With r2SCAN molecular dynamics, we obtain for the recoil ejection of H from the surface of hydrogen-terminated silicon (110) surface (one H per topmost atom) after uptake of 3.2 HF per square nanometer (kick along the outward normal to the H atom, which has 1 H-Si bond to the surface and lies 0.03 Å below the highest atom, 1.25 nm² cell at 0 K) (remark: this method missed its lab check on differences between elements' cohesive energies) a min. recoil energy required for ejection of 4.25 eV and a threshold recoil energy divided by the unrelaxed removal energy of 1.10.
With transition-state theory on r2SCAN+rVV10 with PBEsol's prefactor, we obtain for an isolated Cu adatom at the B-type step (triangular microfacet) on Pd(111) (remark: this method missed its lab check on barriers; the slab's magnetism may be an artefact; the prefactor is assumed, and may be tenfold off) a k_ex,down per path (T = 25 °C) of 2.5e+07 s⁻¹, a k_ex,down per path (T = 100 °C) of 2.5e+08 s⁻¹, a k_ex,down per path (T = 250 °C) of 3.4e+09 s⁻¹ and a k_ex,down per path (T = 400 °C) of 1.4e+10 s⁻¹.
Calculations on H interstitial (H_i) near the interface, o-Hf0.5Zr0.5O2(100) on a-Al2O3 (0.1 Å into the amorphous Al2O3 from interface 1, bonded to 1 O at charge +1, bonded to 2 Al at charge -1) with HSE (remark: one site in one model; its depth differs with its charge; this method missed its lab check; includes rebonding) yield a total mass-weighted displacement, +1/-1 of 7.9 amu^½ Å.
Calculations on the reaction of aqueous OH⁻ with SiH(NH2)2-H (H-rich nitride or polysilazane cluster) that breaks the Si-H bond (3 further explicit waters, etchant at 1 mol/L, associative path) with DLPNO-CCSD(T)/CBS//B3LYP-D4 plus ωB97M-V/SMD solvation (remark: this method missed its lab check) yield a maximum Gibbs energy rise from the reactants or any minimum to a later transition state at 25 °C of 62.7 kJ mol⁻¹ and a log10 of the reaction rate per bond in 1/s from the Eyring equation at 25 °C with 1 M etchant of 1.8.
Calculations on a Ga vacancy with added H near the interface of pseudomorphic Al0.25Ga0.75N on GaN(0001) (4.2 Å into the Al0.25Ga0.75N from interface 1, the Ga face, (0001), of GaN against Al0.25Ga0.75N) with TASK (remark: one site in one model; one charge is only metastable; the defect moves or rebonds away from this site; a broken-symmetry spin state; the same calculation in HSE06 missed its lab check) yield a (+4/+1) charge transition level above the VBM of GaN of -0.19 eV and a (+2/+1) charge transition level above the VBM of GaN of -1.42 eV.
Calculations on a Zn atom (bonded to 4 O; 3.93 Å from the defect) at an O vacancy holding one H (charge +1; as H on metal; the missing O was bonded to 1 Ga and 2 Zn; nearest metals Zn at 1.6 Å, Zn at 1.9 Å, Ga at 2.8 Å, Ga at 3.2 Å and Ga at 3.4 Å) in amorphous Ga-Zn-O with Ga:Zn = 1:1 with HSE06 on r2SCAN geometries (remark: such values missed their lab check; a learned potential made the glass; includes a lasting rearrangement of the glass) yield a ⁶⁷Zn NMR quadrupolar coupling parameter C_Q of 24.7 MHz.
Calculations on an O atom (bonded to H and C) of intact adsorbed HCOOH on uncovered (111) face of In2O3 in its bixbyite form (coverage 0.56 per nm²) with r2SCAN+rVV10 (remark: at best metastable, as a reacted form is lower; a bond of the surface opens) yield a length of the O–H bond of 0.96 Å, a length of the O–C bond of 1.41 Å and a height h above the top non-H atom of the adsorbate-free slab of 1.9 Å.
Calculations on the reaction Ca(NMe2)* + F* → Ca vacancy + CaF(NMe2)(g) at a top Ca atom (originally bonded to 7 F) on CaF2(111) (1.52 nm² cell) with RPBE//r2SCAN+rVV10 (remark: not checked against measurements) yield an etch product desorption energy of 3.75 eV.
Calculations on H2O2 adsorbate on a clean GaAs(110) substrate (coverage 0.74 per nm², intact) with r2SCAN+rVV10 (remark: at best metastable, as a reacted form is lower in r2SCAN+rVV10) yield a net Bader charge of the adsorbate of -0.07 e and an adsorption-induced vacuum level shift of 0.10 eV.
With transition-state theory on r2SCAN+rVV10, we obtain for the reaction Si-O + H2 → Si-H + H-O of one molecule with one Si-O bond in reduced-density amorphous SiO2 (at one 1.62 Å bond picked for a low transition state, with the attacked Si bonded to 4 O, and the leaving O to 2 Si at an angle of 129° to the bond) (remark: not checked against measurements; the glass is a bond-switching model; no tunnelling or back reaction) a log10 of the frequency factor in s⁻¹ at 25 °C, zero-point term included of 8.7, a base-10 logarithm of the unimolecular rate constant in s⁻¹ for reaction of the pre-reactive complex at 400 °C of -7.3, a log10(r/s⁻¹) for the per-bond rate r at 400 °C and an equilibrium gas pressure of 1 bar of -9.3, a log10 of the frequency factor in s⁻¹ at 400 °C, zero-point term included of 8.7, a base-10 logarithm of the unimolecular rate constant in s⁻¹ for reaction of the pre-reactive complex at 900 °C of -0.6 and a log10(r/s⁻¹) for the per-bond rate r at 900 °C and an equilibrium gas pressure of 1 bar of -2.5.
With HSE, we obtain for O_i near the a-HfO2/a-In2O3 interface (1.7 Å into the amorphous HfO2 from interface 2, bonded to 2 In + 1 O at charge +2, bonded to 2 Hf + 1 In at charge -2) (remark: one site in one model; a metastable level; not converged with the cell's size; its depth differs with its charge; this method missed its lab check; includes rebonding) a total mass-weighted displacement, +1/0 of 23.0 amu^½ Å.
With HSE06 on r2SCAN geometries, we obtain for an O atom (bonded to 2 In and 2 Zn; 3.45 Å from the defect) at interstitial H (charge +1; as a hydroxyl; nearest metals In at 2.7 Å, In at 2.8 Å, Zn at 2.8 Å, In at 2.9 Å and In at 3.1 Å) in amorphous In-Zn-O with In:Zn = 2:1 (remark: such values missed their lab check; a learned potential made the glass) a C_Q(¹⁷O) of -1.15 MHz.
Calculations on a Zn atom (neighbours O at 1.91, 1.94 and 2.03 Å; H at 1.65 Å; nearest metal Zn at 2.86 Å; 1.65 Å from the defect) at interstitial H (charge -1; as H on metal; nearest metals Zn at 1.7 Å, Zn at 1.7 Å, Zn at 2.1 Å, Zn at 2.6 Å and In at 3.1 Å) in amorphous In-Zn-O with In:Zn = 1:5 with LAK ΔSCF on r2SCAN geometries (remark: not checked against measurements; a learned potential made the glass; usually not the lowest form at this charge; without the cell's charged background, about 0.2 eV higher per unit of positive charge) yield an E_B(Zn 2p) − ⟨E_B(Zn 2p, defect-free film)⟩ of -0.13 eV.
With r2SCAN+rVV10//rev-vdW-DF2, we obtain for the reaction MoO(acac)2(OH)* → MoO(acac)2* + OH* on Mo(111) (acac: acetylacetonate) (remark: this method puts whole depositions too far uphill; close to its periodic image, so may depend on the cell's size) a reaction energy with each species adsorbed separately of 0.13 eV.
Calculations on a Nb atom (bonded to 5 Cl, and to O of the surface) of intact adsorbed NbCl5 on amorphous HfO2 bearing 6.7 OH groups per square nanometer (coverage 0.84 per nm²) with HSE06 ΔSCF on r2SCAN+rVV10 geometries (remark: its lab check passed, but had no case like this; one small patch, and a learned potential made the glass; its calibration, in a metal, may not carry over; a bond of the surface opens; less sure, as electrons probably drifted into a level that the hole pulls down; less sure for a transition metal in a compound) yield a BE(Nb 3d5/2) relative to E_vac of the surface prior to adsorption (single-line experimental calibration) of 212.13 eV.
With PBEsol ΔSCF on r2SCAN+rVV10 geometries, we obtain for a surface O atom (bonded to 3 Zr, and to Zn of the adsorbate; 0.3 Å below the adsorbate-free surface's top heavy atom) beside the adsorbed product of the step ZnEt* → Zn* + Et* (earlier: ZnEt2 dissociates at its bond to Et) on pristine (-111) facet of m-ZrO2 (coverage 0.75 per nm²) (remark: its lab check passed, but had no case like this; the product may have lower forms) a BE(O 1s) relative to E_vac of the surface prior to adsorption (single-line experimental calibration) of 535.49 eV and an E_B(O 1s) − E_B(substrate O 1s) of 0.15 eV.
With PBEsol ΔSCF on r2SCAN+rVV10 geometries, we obtain for a surface Ta atom (bonded to 5 O, and to N of the adsorbate; 3.7 Å below the adsorbate-free surface's top heavy atom) beside intact adsorbed SiMe3(NMe2) on amorphous Ta2O5 bearing 4.7 OH groups per square nanometer (coverage 0.79 per nm²) (remark: its lab check passed, but had no case like this; one small patch, and a learned potential made the glass; the surface is metastable, as it has a lower form; at best metastable, as a reacted form is lower; less sure for a transition metal in a compound) an E_B(Ta 4f7/2) − E_B(substrate Ta 4f7/2) of -0.28 eV.
With HSE06 on r2SCAN+rVV10 geometries, we obtain for layered hexagonal (held flat) AlN with Mg on 16.7% of the cation sites and Ti on 16.7% of the cation sites (clamped to the wurtzite phase's (0001) plane at +2% biaxial strain, one quasi-random Al32Mg8Ti8N48 cell) (remark: this method missed its lab check) a theoretical energy gap (counting any defect levels) of 1.47 eV.
Calculations on a Zn atom (neighbours O at 1.97, 2.00, 2.04, 2.11 and 2.13 Å; nearest metal In at 3.10 Å; 2.47 Å from the defect) at interstitial H (charge +1; as a hydroxyl; nearest metals Zn at 2.3 Å, Zn at 2.5 Å, Zn at 2.8 Å, Ga at 3.1 Å and Zn at 3.1 Å) in amorphous In-Ga-Zn oxide (In:Ga:Zn = 3:1:2) with r2SCAN ΔSCF (remark: not checked against measurements; a learned potential made the glass; without the cell's charged background, about 0.2 eV higher per unit of positive charge) yield an E_B(Zn 2p) − ⟨E_B(Zn 2p, defect-free film)⟩ of -0.22 eV.
With r²SCAN, we obtain for the O_i–O_i complex in alpha-alumina (charge +2, C1 symmetry, atom: the defect's O with the shorter distance to its nearest O, with 1 O and 1 Al as neighbours) a single-atom spring constant k_max along the stiffest direction with all other atoms clamped of 41.3 eV/Å², a second-largest eigenvalue of the single-atom Hessian (all other atoms frozen) of 17.0 eV/Å² and an on-site force constant along the softest direction (all other atoms fixed) of 9.28 eV/Å².
With HSE, we obtain for a Ga vacancy near the interface of SiO2 on GaN(1-100) (6.3 Å into the GaN from interface 1, at a site bonded to 4 N) (remark: one site in one model; the defect moves or rebonds away from this site; this method missed its lab check) an effective correlation energy U (negative for negative-U behavior), charge state +3 of 0.91 eV.
With r2SCAN+rVV10, we obtain for the reaction In* + 3 F* + 2 THF(g) → In vacancy + InF3(THF)2(g) at a top In atom (originally bonded to 6 F) on InF3(01-12) (1.17 nm² cell) (remark: not checked against measurements) an overall reaction energy per atom removed of 2.62 eV.
Calculations on vacant N site near the boundary between Al2SiO5 and GaN(0001) (6.2 Å into the GaN from interface 2, the N face, (000-1), of GaN against Al2SiO5, total charge +1, reaction: the N vacancy + H2 → 2 H on its cations) with HSE (remark: one path at one site in one model; the H2 is bound to the site; the start is hardly a minimum; not checked against measurements) yield a forward energy barrier of 0.00 eV and a ΔE = E_final − E_initial of -1.92 eV.
Calculations on the etch step (*Ge)(*GeH)Ge(OH)2 + H2O(g) + NH3(g) → (*Ge)Ge(OH)3 + *GeH2 + NH3(g) (H2O breaking the Ge-Ge chain bond, with NH3 as the proton's relay; once the site has reacted with 1 H2O) on Ge(110) with a monolayer of H (one on each outermost Ge atom) (1.36 nm² cell) with r2SCAN+rVV10 yield a vibrational zero-point correction to ΔE‡ with respect to the pre-reaction adsorption complex of -0.15 eV, a ΔZPE (separated reactants → TS) of 0.03 eV, a zero-point energy correction to the co-adsorption energy of the two reactant molecules of 0.18 eV and a zero-point vibrational energy (ZPVE) correction to the reaction energy, with reactants and products at infinite separation of 0.01 eV.
With harmonic transition-state theory on r2SCAN+rVV10//rev-vdW-DF2, we obtain for the reaction Ni(acac)2* → Ni(acac)* + acac* on Ni/Si-terminated NiSi(111) precovered with 2.6 Si per nm² (1.54 nm² cell, acac: acetylacetonate) (remark: the same calculation in rev-vdW-DF2 missed its lab check on clean surfaces' barriers; DFT didn't follow the whole path; may be too fast, as any rise to the separated fragments isn't counted) a log10 k_f(200 °C) in s⁻¹ of 11.7, a log10 k_f(300 °C) in s⁻¹ of 11.9, a log10 k_f(400 °C) in s⁻¹ of 12.0 and a log10 of the reaction probability per gas-surface collision at 300 °C of 0.0.
With G0W0@ωB97X-D3(BJ)//ωB97X-D3(BJ), we obtain for gaseous CFClBr2 (name: dibromochlorofluoromethane) a binding energy of occupied level 1, counted from the highest, with levels of like energy grouped of 10.8 eV, a binding energy of occupied level 2, counted from the highest, with levels of like energy grouped of 11.2 eV, a binding energy of occupied level 3, counted from the highest, with levels of like energy grouped of 11.5 eV, a binding energy of occupied level 4, counted from the highest, with levels of like energy grouped of 12.0 eV, a binding energy of occupied level 5, counted from the highest, with levels of like energy grouped of 12.3 eV and a binding energy of occupied level 6, counted from the highest, with levels of like energy grouped of 13.0 eV.
Calculations on gaseous W(NtBu)2(NMe2)2 (name: bis(tert-butylimido)bis(dimethylamido)tungsten (BTBMW)) with G0W0@ωB97X-D3(BJ)//ωB97X-D3(BJ) (remark: not checked against measurements) yield a binding energy of occupied level 7, counted from the highest, with levels of like energy grouped of 12.0 eV, a binding energy of occupied level 8, counted from the highest, with levels of like energy grouped of 12.0 eV, a binding energy of occupied level 9, counted from the highest, with levels of like energy grouped of 12.2 eV, a binding energy of occupied level 10, counted from the highest, with levels of like energy grouped of 12.8 eV, a binding energy of occupied level 11, counted from the highest, with levels of like energy grouped of 12.9 eV and a binding energy of occupied level 12, counted from the highest, with levels of like energy grouped of 12.9 eV.
Calculations on NiCp2 adsorbed on Al-terminated Ni2Al3(10-11) with optB88-vdW//rev-vdW-DF2 (remark: the same calculation in rev-vdW-DF2 missed its lab check on binding energies) yield a ΔG_ads (harmonic approximation, 200 °C, 10 Pa) of -0.55 eV, a ΔG_ads (harmonic approximation, 300 °C, 10 Pa) of -0.26 eV and a ΔG_ads (harmonic approximation, 400 °C, 10 Pa) of 0.02 eV.
With ωB97X-D3(BJ), we obtain for the reactant complex of the gas-phase protolysis TaBr5 + H2O2 → Ta(OOH)Br4 + HBr (singlet) a H-Br bond distance (bond that forms during the reaction) of 2.39 Å and a Mayer bond order for the hydrogen–bromine bond established in the course of the reaction of 0.07.
With r2SCAN+rVV10, we obtain for a single W atom adsorbed on Ag(111) at a biaxial strain of −3% (remark: not checked against measurements) a surface migration energy by the hopping mechanism, easiest direction of 0.024 eV.
Calculations on an In atom (bonded to 5 O; 3.00 Å from the defect) at interstitial H (charge -1; as a hydroxyl; nearest metals Zn at 2.6 Å, Zn at 2.6 Å, In at 2.6 Å, In at 2.8 Å and In at 2.8 Å) in amorphous phase of In-Ga-Zn-O with 2:1:3 cation stoichiometry with r²SCAN (remark: such values missed their lab check, which had only other elements; a learned potential made the glass; it may ionize in a larger cell; metals trap two of the electrons, and in HSE06 such forms are almost never as stable as charge +1; includes a lasting rearrangement of the glass; the sign means little, as η is near 1) yield an indium-115 quadrupolar coupling C_Q of 300 MHz and an asymmetry parameter η of the electric field gradient tensor of 0.90.
With r²SCAN, we obtain for substitutional P on the C site at the C-core 90° Shockley partial in the basal plane of silicon carbide (space group P6_3mc, no. 186) (4H polytype, Burgers vector 1/3⟨1-100⟩, line along ⟨11-20⟩, glide plane (0001), core structure: glide set, with the double-period reconstruction, one defect per 12.3 Å of line) a d_NN(P) at the dislocation core, q = +1 of 1.82 Å, a Löwdin Q(P), core site, charge state +1 of 0.30 e, a distance of the lowest-energy site from the dislocation core centre, charge state +1 of 0.7 Å and a percentage excess in Voronoi volume, in the pristine core, at its preferred site in charge state +1 of -5.6 %.